Simulation summary

[AM05] AuZn₅ (space group Cmmm): reflectance at 589 nm = 84.07 %, refractive index at 589 nm = 1.327, extinction coefficient at 589 nm = 5.284, refractive index at 193 nm = 0.658, extinction coefficient at 193 nm = 1.761
[HSE06+BSE] Lu₂NbVO₈ (space group C2), P = 4.5 GPa: reflectance at 589 nm = 16.30 %, refractive index at 589 nm = 2.354
[PBEsol] La2Au3AlSn4 (space group P-4m2): reflectance at 589 nm = 59.27 %, refractive index at 589 nm = 3.182, extinction coefficient at 589 nm = 3.709, extinction coefficient at 193 nm = 2.129
[r2SCAN] Cu₂Ni (space group P3̄m1): reflectance at 589 nm = 66.80 %, refractive index at 589 nm = 1.910, extinction coefficient at 589 nm = 3.814, refractive index at 193 nm = 1.123, extinction coefficient at 193 nm = 1.889
[TASK] MgPd₅Sn (space group P4/mmm): reflectance at 589 nm = 57.13 %, refractive index at 589 nm = 2.839, extinction coefficient at 589 nm = 3.429, refractive index at 193 nm = 1.112, extinction coefficient at 193 nm = 1.604
[BEEF-vdW] rhombohedral LaCuO₃, ε_[0001] = -3%, uniaxial: reflectance at 589 nm = 44.37 %, refractive index at 589 nm = 1.387, extinction coefficient at 589 nm = 2.068, refractive index at 193 nm = 2.254, extinction coefficient at 193 nm = 0.393
[mBEEF] 1T-silicon ditelluride: reflectance at 589 nm = 37.11 %, refractive index at 589 nm = 3.715, extinction coefficient at 589 nm = 1.182, refractive index at 193 nm = 1.376, extinction coefficient at 193 nm = 2.222
[r2SCAN+rVV10] SnMoSe4 (space group Cm): reflectance at 589 nm = 41.89 %, refractive index at 589 nm = 2.847, extinction coefficient at 589 nm = 2.191, refractive index at 193 nm = 1.308, extinction coefficient at 193 nm = 2.449
[HSE12] Ba2SrIn3Ge3H3 (space group R3), on the lattice of Ba2SrIn3Sn3H3: reflectance at 589 nm = 45.02 %, refractive index at 589 nm = 4.622, extinction coefficient at 589 nm = 1.421, refractive index at 193 nm = 0.819, extinction coefficient at 193 nm = 1.748
[r2SCAN] MoCu₃ (space group Pmmn): reflectance at 589 nm = 57.21 %, refractive index at 589 nm = 3.226, extinction coefficient at 589 nm = 3.506, refractive index at 193 nm = 1.408, extinction coefficient at 193 nm = 1.762
[AM05] LaPt4Si (space group Cmmm): reflectance at 589 nm = 60.69 %, refractive index at 589 nm = 2.713, extinction coefficient at 589 nm = 3.717, refractive index at 193 nm = 1.816, extinction coefficient at 193 nm = 1.634
[r2SCAN] V₅RhZn₂ (space group P4̄m2): reflectance at 589 nm = 60.60 %, refractive index at 589 nm = 3.373, extinction coefficient at 589 nm = 3.889, refractive index at 193 nm = 1.187, extinction coefficient at 193 nm = 2.244
[PBEsol] manganese orthotellurate (space group R3̄) (remark: doubtful: two programs disagree under PBEsol): reflectance at 589 nm = 13.77 %, refractive index at 589 nm = 2.027, extinction coefficient at 589 nm = 0.490
[r2SCAN] Hf2VIn (space group P4/mmm): reflectance at 589 nm = 48.37 %, refractive index at 589 nm = 4.118, extinction coefficient at 589 nm = 2.390, refractive index at 193 nm = 1.080, extinction coefficient at 193 nm = 2.092
[r2SCAN] Ca₃MgO₁₂ (space group C2): reflectance at 589 nm = 8.706 %, refractive index at 589 nm = 1.837, extinction coefficient at 589 nm = 0.000, refractive index at 193 nm = 1.833, extinction coefficient at 193 nm = 0.443
[PBEsol] FeGe2 (space group I4/mcm), -1.5% uniaxial strain along [001]: reflectance at 589 nm = 50.45 %, refractive index at 589 nm = 3.798, extinction coefficient at 589 nm = 2.764, refractive index at 193 nm = 1.216, extinction coefficient at 193 nm = 3.103